Task: estimate the r2SCAN+U+rVV10 result for K₂VO(SeO₄)₂ (P2₁2₁2₁).
Answer: volume 15.5 Å³/atom

Q: What does DFT (r2SCAN) give for Tl2MoO6 (Pbca)?
A: The ρ_calc is 8.34 g cm⁻³, the energy above the convex hull of competing phases is 3 meV per atom and the cohesion energy is 4.34 eV/atom.

Task: estimate the DFT (r2SCAN) result for Mg₂In (Cmmm).
Answer: formation enthalpy -0.12 eV/atom

Q: What does DFT (r2SCAN) give for Be₃WN₄ (P6₃mc)?
A: The incompressibility is 196 GPa.

Q: What does PBEsol+DMFT at 600 K with a fixed double counting, paramagnetic give for Ti₂V₅Al (P4/mmm) (double counting: fixed, bands: pbesol, kelvin: 600)?
A: The energy gap from paramagnetic DMFT is 0.0 eV, the ratio of the DMFT effective mass to the band mass is 1.40, the Sommerfeld coefficient γ per formula unit from DMFT is 40.9 mJ/(mol K²), the largest screened local moment along one axis from paramagnetic DMFT is 0.56 μ_B and the largest DMFT instantaneous local moment m_inst along the spin quantisation axis is 2.02 μ_B.

Task: estimate the DFT (r2SCAN) result for Ba₂CuZrN₃ (P4/mmm).
Answer: ρ_calc 5.83 g cm⁻³, energy above the convex hull of competing phases 55 meV per atom, cohesion energy 5.03 eV/atom and N(E_F) 0.12 per eV per atom

Q: What does DFT (r2SCAN) give for K₅Ag₄TbAu₄F₃₂ (P4)?
A: The volume is 16.5 Å³/atom.

Q: What does hybrid DFT (HSE06) give for CaB₄O₇ (P4₁2₁2)?
A: The volume is 8.1 Å³/atom.